Computed values

Within r²SCAN+SOC, hole transport in LaB$_2$O$_4$Cl (P-1, #2) is found to have a Seebeck coefficient at 900 K and a carrier concentration of 1e+18 cm⁻³ of 762 uV/K, a Seebeck coefficient at 900 K and a carrier concentration of 1e+19 cm⁻³ of 563 uV/K, a Seebeck coefficient at 900 K and a carrier concentration of 1e+20 cm⁻³ of 365 uV/K and a Seebeck coefficient at 900 K and a carrier concentration of 1e+21 cm⁻³ of 163 uV/K.
Within r²SCAN+SOC, electrons in Sr3Hf2O7 (Ccce) is found to have a Seebeck coefficient at 900 K and a carrier concentration of 1e+18 cm⁻³ of -721 uV/K, a Seebeck coefficient at 900 K and a carrier concentration of 1e+19 cm⁻³ of -523 uV/K, a Seebeck coefficient at 900 K and a carrier concentration of 1e+20 cm⁻³ of -328 uV/K and a Seebeck coefficient at 900 K and a carrier concentration of 1e+21 cm⁻³ of -154 uV/K.